Simulation summary

At the r2SCAN level, GeTi (F-43m, cubic) shows a volume of 24.6 Å³ per atom.

According to MACE-MPA-0 (machine-learned potential), Cl6Cs2PbSn (P4/m, tetragonal) (at p = 4 GPa) has a volume of 31.2 Å³ per atom.